{"compound": "TiO2(B)", "space_group": "No. 12", "system": "(110) facet, t_film = 10.7 Å", "method": "DFT-PBEsol", "mean nearest-neighbor separation [angstrom]": 1.826, "film thickness t from the outermost nuclear positions [angstrom]": 9.789, "shortest nearest-neighbor distance [angstrom]": 1.758}
{"compound": "hexagonal WMo2TaN4", "space_group": "No. 187", "system": "Mn at the Mo position (Mn_Mo), sublattice concentration 1/8", "method": "DFT-PBEsol", "remark": "doubtful", "substitutional energy [eV]": 0.6}
{"compound": "BiSb3Te4Se2", "system": "isolated sheet", "method": "PBEsol+D3(BJ)", "E_vac − E_CBM [eV]": 4.2}
{"compound": "white tin (Sn)", "system": "(110) facet, t_film = 8.2 Å", "method": "DFT-PBEsol", "mean nearest-neighbor separation [angstrom]": 2.983, "film thickness t from the outermost nuclear positions [angstrom]": 6.227, "shortest nearest-neighbor distance [angstrom]": 2.983}
{"compound": "HfNCl", "system": "Nb at the Hf position (Nb_Hf) in a sheet, sublattice concentration 1/8", "method": "DFT (LDA)", "remark": "doubtful", "net spin magnetic moment per cell [μB]": 0.001, "highest spin magnetic moment among all atomic sites [μB]": 0.000}
{"compound": "trigonal ZrTe2", "space_group": "No. 164", "method": "DFT (LDA)", "volume [Å³ per atom]": 29}
{"compound": "AlSb", "system": "neutral Al self-interstitial (Al_i), 32-atom host supercell, Sb-rich regime", "method": "DFT-PBEsol", "formation energy E_f [eV]": 2.5}
{"compound": "CaMg3Se4", "space_group": "Pm-3m", "method": "DFT-PBEsol", "volume [Å³ per atom]": 22}
{"compound": "rhombohedral InAlO3", "space_group": "No. 161", "method": "MACE-MPA-0 (machine-learned potential)", "elastic constant C44 [GPa]": 84.40, "νH": 0.269, "polycrystalline longitudinal sound velocity [km s⁻¹]": 6.954, "speed of sound (shear waves, polycrystal) [km s⁻¹]": 3.909, "θD from elastic constants [K]": 590.3}
{"compound": "orthorhombic CsRbS3", "space_group": "No. 36", "method": "DFT-PBEsol", "ΔHf [eV atom⁻¹]": -0.9}
{"compound": "cubic CdH2", "space_group": "No. 225", "system": "(111) facet, t_film = 14.6 Å", "method": "DFT-r2SCAN", "remark": "doubtful: the cells may differ in a second way, such as a distortion that only some of them made, so their differences needn't come from the stated change", "electron work function [eV]": 4.0}
{"compound": "orthorhombic TeO2", "space_group": "No. 19", "system": "(010) facet, t_film = 7.4 Å", "method": "HSE06@PBE", "E_vac − E_CBM [eV]": 2.2}
{"compound": "rhombohedral Ga3Al2P5", "space_group": "No. 160", "system": "(11-20) facet, t_film = 5.8 Å", "method": "revPBE", "ionization potential [eV]": 5.3}
{"compound": "trigonal FeCo2", "space_group": "No. 164", "system": "(0001) facet, t_film = 12.3 Å", "method": "PET-OMat-S (machine-learned potential)", "surface energy [J/m²]": 2.1}
{"compound": "tetragonal WTiO4", "space_group": "No. 119", "method": "DFT-PBE", "ΔHf [eV atom⁻¹]": -2.4}
{"compound": "rhombohedral GaAlO3", "space_group": "No. 148", "system": "neutral O self-interstitial (O_i), relative to the pure elements, supercell of 40 atoms", "method": "SevenNet-l3i5+D3(BJ) (machine-learned potential)", "formation energy E_f [eV]": 2.9}